Simulation summary

crystal & functional & remark & result & measured \\
\hline
V on Si(001) & r²SCAN with HSE06 band edges & - & barrier height Φ$_{Bn}$ 0.44 eV; barrier height Φ$_{Bp}$ 0.68 eV & V on Si: Schottky barrier for electrons 0.61 eV ((111) face, n-type, polycrystalline contact, XPS) \\
Ta$_{3}$S$_{2}$ (010) (Aem2) on Si$_{2}$N$_{2}$O (100) (Cmc2$_{1}$) & r²SCAN+rVV10 with HSE06 band edges & this method failed a lab check: a barrier's change between two metals on one substrate & barrier height Φ$_{Bn}$ 3.67 eV; barrier height Φ$_{Bp}$ 2.98 eV & - \\
β-AlIn$_{0.5}$Ga$_{0.5}$O$_{3}$/β-Al$_{0.5}$Ga$_{1.5}$O$_{3}$ heterostructure, coherently strained to (001)-oriented β-AlIn$_{0.5}$Ga$_{0.5}$O$_{3}$ & a dielectric-dependent hybrid+SOC & - & electron barrier from β-AlIn$_{0.5}$Ga$_{0.5}$O$_{3}$ into β-Al$_{0.5}$Ga$_{1.5}$O$_{3}$ 0.141 eV; calculated E$_{g}$(β-AlIn$_{0.5}$Ga$_{0.5}$O$_{3}$) 5.130 eV; calculated E$_{g}$(β-Al$_{0.5}$Ga$_{1.5}$O$_{3}$) 5.196 eV & - \\
C2/c YNbO4(010) on Fd-3m C(110) & r²SCAN+rVV10 & - & shortest interatomic distance across the interface 1.45 Å & - \\
PdCoO$_{2}$ (01-12) (R-3m) grown on KO (110) (Cmce) & r²SCAN+rVV10 & this method failed a lab check: work of separation & interfacial work of separation 1.12 J/m^2 & - \\
InSe (0001) (P-6m2) grown on As$_{2}$Te$_{3}$ (100) (C2/m) & r²SCAN+rVV10 & - & interfacial work of separation 0.18 J/m^2; shortest interatomic distance across the interface 3.55 Å; interface dipole Δ 0.05 eV & - \\
La$_{2}$O$_{3}$ (0001) (P-3m1) grown on Pd (100) (Fm-3m) & r²SCAN+rVV10 & an idealized interface; this method failed its lab check & ion-clamped inverse interfacial capacitance C$_{i}$⁻¹ -0.6 m²/F; EOT increase with ions held fixed -0.2 Å & - \\
Os(0001) on TaN-ended TaN(11−21) (ε-TaN structure) & r²SCAN+rVV10 & - & interfacial work of separation 3.52 J/m^2; work of adhesion (capped at twice the metal surface energy) 3.52 J/m^2; contact angle θ 92 degrees; interface spacing 2.30 Å & - \\